[r2SCAN+rVV10] amorphous SiO₂ network, one CH4 molecule, at one cell's lowest site, centred 3.38 Å from the nearest atom of the undisturbed glass, closest contact H to O 2.82 Å, at rest (remark: a learned potential made the glass): net charge of the molecule from Bader analysis = 0.01 e, r_max (longest bond in the molecule) = 1.092 Å, largest shift in position of a host atom = 0.04 Å, glass deformation energy E_def = 0.00 eV
[HSE06] t-phase HfO₂ (space group P42/nmc) with 6.25 cation% Sc and 3.12 cation% W, stress-free, one quasi-random Hf29Sc2WO64 cell (remark: not checked against measurements; the tetragonal cell is distorted, and is tetragonal only on average): theoretical band gap (counting any defect levels) = 4.48 eV
[r²SCAN] Ge(100)-(2×1):Cl with one Cl per dimer Ge atom, recoil ejection of Cl from the surface, kick along the outward normal to the Cl atom, which has 1 Cl-Ge bond to the surface and is outermost, 1.28 nm² cell at 0 K (remark: Bader's method divides the host's own bonds unreliably): mean Bader charge ⟨q_Ge⟩ of its bonding partners before the recoil = 0.48 e
[rev-vdW-DF2] step in which adsorbed CH₃CH₂C(O)CHCHCHCH and adsorbed O react to give adsorbed CH₃CH₂C(O)CCHCHCH and adsorbed OH on Co(0001) (remark: not checked against measurements): reaction energy with each species adsorbed separately = 0.15 eV
[LAK on r2SCAN geometries] amorphous form of InGaZnO₄, O atom (bonded to 1 In and 2 Ga at 1.84 to 2.14 Å), defect-free, quenched sample 7 (remark: such values missed their lab check; a learned potential made the glass): nuclear quadrupole coupling constant C_Q of ¹⁷O = 3.60 MHz
[LDA on r2SCAN+rVV10 geometries] (100) 180° domain wall in orthorhombic Pca21 HfO₂, with the tetragonal pattern kept and the polar layers shifted by half a cell (remark: not checked against measurements; the top may be too high, as the path runs back on itself): barrier for rigid one-step wall motion, O staying in its cation tetrahedron = 16.5 mJ/m²
[PBEsol ΔSCF on r2SCAN+rVV10 geometries] (2×2)-O/Ru(0001) (0.25 ML, hcp hollow), F atom (bonded to 2 Ru of the surface) of reacted SF6 (split into F3S (with no bond to the surface) and 3 × F (on Ru)), coverage 0.99 per nm² (remark: its lab check passed, but had no case like this; other products may be lower): fluorine 1s electron binding energy below the Fermi level after calibration against a single experimental peak = 683.06 eV
[RPBE//rev-vdW-DF2] reaction Si(CH3)2(N(CH3)2)* → N(CH3)2* + Si(CH3)2* on W(110) (remark: not checked against measurements): reaction energy with each species adsorbed separately = -0.17 eV
[LC-ωPBE-D3(BJ)/SMD//B3LYP-D4] the aqueous cleavage of the B-N bond of B(OH)2-NHBH2 (a cluster model of boron nitride) by H3PO4, 3 further explicit waters, etchant at 1 mol/L, associative path (remark: this method missed its lab check): Gibbs free energy barrier at 25 °C (largest rise from the reactants or any preceding minimum) = 80.1 kJ mol⁻¹, log10 of the per-bond transition state theory rate in s⁻¹ at 25 °C in 1 M etchant = -1.2
[GGA-PBEsol] Zn-Ti co-doped wurtzite AlN with 8.33% Zn and 8.33% Ti on the cation sites, (0001) film at +2% biaxial strain, one quasi-random Al40Zn4Ti4N48 cell (remark: not checked against measurements): a = 3.207 Å, c-axis lattice parameter = 4.912 Å
[RPBE//r2SCAN+rVV10] amorphous HfF4, reaction Hf* + 4 F* + 3 SiI4(g) → Hf vacancy + HfFI3(g) + 3 SiFI3(g) at a top Hf atom (originally bonded to 6 F), 1.39 nm² cell (remark: r2SCAN+rVV10 missed its lab check on which materials etch; one site of one small amorphous model): overall reaction energy per atom removed = 0.36 eV
[PBE0-D3(BJ)//ωB97X-D3(BJ)] gas-phase RuOF₂ fragmenting into RuOF and atomic fluorine (remark: not checked against measurements; a ground state's spin is unsure): dissociation energy at 0 K = 4.18 eV
[optB88-vdW//r2SCAN+rVV10] wurtzite CoO(0001) with 5.7 bridging OH per nm² (a model of cobalt's native oxide), reaction O-H* + HfCl4 → O-HfCl3* + HCl at a full inhibitor layer of acetylacetone (enol) (bound by Hacac + OH* → C5H7O2* + H2O; 2.8 per nm²), 1.40 nm² cell (remark: not checked against measurements; from a constrained structure, not a true saddle; the products lie above the transition state; this method nearly closes the oxide's gap): transition-state level, with the zero of energy at the separated reactants = -1.53 eV, shift of the transition-state energy by the inhibitor, inhibited less uninhibited surface, each at its best site = 0.74 eV
[ωB97X-D3(BJ)] reactant complex of the gas-phase reaction MoO2Br2 + SiH3NHSiH3 → MoO2(N(SiH3)2)Br + HBr, singlet; second reactant: a molecular model of an imide bridge; surface modeled: silicon nitride: H–Br distance (bond formed in the reaction) = 2.61 Å, Mayer bond order of the H–Br bond formed in the reaction = 0.00
[rev-vdW-DF2] SiH₂N(CH₃)₂/Mo(110) adsorption system: d(N_ads–Mo_surf), shortest = 2.30 Å, d(Si_ads–Mo_surf), shortest = 2.51 Å, d(H_ads–Mo_surf), shortest = 1.91 Å, r_max(C–N), adsorbate-internal bonds = 1.48 Å, adsorbate N–Si bond length = 1.85 Å, r_max(Si–H), adsorbate-internal bonds = 1.64 Å
[DD-PBE0] amorphous indium gallium zinc oxide (In:Ga:Zn = 1:1:2 in atomic ratio) with interstitial oxygen, at a site where it rests at charge 0 as a peroxide ion, with O bonded to Ga at 1.90 Å, In at 2.47 Å, and O bonded to Ga at 1.89 Å, Zn at 2.03 Å (remark: a learned potential made the glass; not checked against measurements, and a related check on crystals missed; a single hole may be bound too weakly; one site in one model; a lower form of another sort isn't counted): E_CBM - E(0/−1) = 0.28 eV, E(0/−1) - E_VBM = 3.26 eV
[ωB97X-D3(BJ)] gaseous AuCl(PF3)⁺, doublet, cation of: chloro(trifluorophosphine)gold: Au partial atomic charge (Hirshfeld) = 0.35 e, Cl partial atomic charge (Hirshfeld) = 0.26 e, Hirshfeld (stockholder) charge on the trifluorophosphane ligand = 0.39 e, unpaired spin population on gold from Hirshfeld analysis = 0.12, unpaired spin population on chlorine from Hirshfeld analysis = 0.87, Hirshfeld spin population on the trifluorophosphine ligand = 0.01
[rev-vdW-DF2] AlH3Cl adsorbed on Al-terminated θ-CuAl2(001): Bader net charge Q_ads = -1.21 e, work-function difference between the surface with and without the adsorbate, one adsorbate per 1.46 nm² = 0.09 eV, maximum harmonic vibrational wavenumber of the adsorbate = 1364 cm-1
[ωB97X-D3(BJ)] saddle point of the gas-phase WF₆ + SiH(OSiH₃)₃ → WHF₅ + SiF(OSiH₃)₃ reaction, singlet path; second reactant: a molecular model of a hydride; surface modeled: silica: W-F distance (breaking bond) = 2.07 Å, breaking-bond W-F MBO = 0.52, Si-H distance (breaking bond) = 1.64 Å, breaking-bond Si-H MBO = 0.42, bond-forming W···H distance = 1.81 Å, MBO of the forming W–H bond = 0.51
[r2SCAN + Boltzmann transport with electron-phonon scattering] ZrCu2Zn in Fm-3m (remark: this method missed its lab check; the phonons aren't converged): phonon-limited electrical resistivity at 295 K = 20.1 micro-ohm cm, EMFP at 295 K (ρλ product / phonon-limited resistivity) = 7.50 nm
[optB86b-vdW] 1T-HfSe₂ bilayer in the AA (AbC AbC) configuration, sites lettered from the bottom, anions in capitals (remark: not checked against measurements; sensitive to the choice of valence shells): perpendicular distance between facing atomic planes of neighbouring layers = 3.027 Å
[CCSD(T)//PBE0-D3(BJ)] gas-phase reaction IrF → Ir + F (remark: not checked against measurements; spin-orbit coupling is treated only roughly; the program warned about an electronic state): bond-breaking enthalpy at 298 K = 319.4 kJ mol⁻¹
[optB88-vdW//rev-vdW-DF2] dissociation of adsorbed cyclo[C(CH₂CH₃)(SiCl₂)CHCHCHCH] into adsorbed EtCp and SiCl₂ on the Si-terminated (111) surface of NiSi₂ (remark: the same calculation in rev-vdW-DF2 missed its lab check): E_a from the adsorbed reactant = 1.44 eV
[rev-vdW-DF2//r2SCAN+rVV10] Si(110) with hydrogen termination, reaction SiH3CH3(g) + H* → SiH2CH3* + H2(g) (exchange with a surface group; the molecule's Si atom gives one of its own H atoms to the leaving group, and takes the surface's) at a surface Si atom, 1.25 nm² cell (remark: not checked against measurements; a lower path may exist): activation energy from the adsorbed state = 2.40 eV, energy of the activated complex with the isolated reactants taken as zero = 2.17 eV, reverse barrier height measured from the adsorbed product state = 2.34 eV, largest energy rise from any state to any later state along the reaction coordinate, including product desorption = 2.40 eV
[r²SCAN] S substituting for Al at the Σ5 (210)[001] symmetric tilt grain boundary in L12 Al3Sc, most stable site, one solute atom per 1.12 nm²: distance from the S solute to the nearest Al atom = 2.26 Å, distance from the S solute to the nearest Sc atom = 2.70 Å, S solute Voronoi volume = 17.0 Å³
[ωB97M-V//ωB97X-D3(BJ)] gas-phase reaction SeO₂Cl₂⁺ → SeO₂Cl⁺ (rearranged) + Cl (remark: not checked against measurements): energy change on dissociation at 0 K = 0.13 eV
[r2SCAN+rVV10] POCl₃ adsorption complex on clean Cu(111), coverage 1.14 per nm², intact (remark: at best metastable, as a reacted form is lower in r2SCAN+rVV10): length of the shortest adsorbate-to-surface O-Cu bond = 2.20 Å, maximum adsorption-induced P–O bond length change = 0.016 Å, maximum adsorption-induced P–Cl bond length change = -0.010 Å
[r²SCAN] bixbyite In₂O₃, (C_O–N_O) defect complex, charge +3 (remark: such values missed their lab check): oxygen 1s initial-state core-level shift (CLS) in binding energy with respect to the pristine crystal, for the one atom with the lower value among 2 inequivalent types 4.2 Å from the center of the defect = 1.13 eV, initial-state chemical shift of the oxygen 1s binding energy, referenced to the perfect lattice, for the atom with the higher value of 2 distinct kinds lying 4.2 Å from the centre of the defect = 1.26 eV, initial-state O 1s core-level binding energy shift relative to the pristine crystal for an atom 4.3 Å from the defect center = 1.07 eV
[rev-vdW-DF2] substitutional Pd on the Pt site in freestanding 1T-PtSe₂ monolayer: stable charge state at midgap Fermi level = 0.00 e
[r²SCAN] Si at the coincidence interface of W(001) with TiN(001), substituting for W 1.5 Å from the interface plane, one solute atom per 0.80 nm², matched at 8:9 surface cells, rotated by 45°, TiN strained by -0.2% and -0.2% (remark: not checked against measurements; an idealized interface, with no sites tried inside the TiN): solute binding energy relative to a substitutional site in bulk W, negative if bound = -1.81 eV
[RPBE] MnP-type NiSi in Pnma, interstitial He, in the lowest form on its migration path (remark: not checked against measurements): algebraically smallest eigenvalue of P_ij, the elastic dipole tensor (positive if the crystal expands) = 6.4 eV, middle principal value of the elastic dipole tensor P_ij (positive = expands the crystal) = 8.2 eV, largest eigenvalue of the defect force-dipole tensor (positive when the defect expands the lattice) = 8.3 eV
[ωB97X-D3(BJ)] gaseous W(CO)4(N2)⁻, doublet, anion of: tetracarbonyl(dinitrogen)tungsten: max Hirshfeld ρ_spin on one CO ligand = 0.20, Hirshfeld spin population on the dinitrogen ligand = 0.19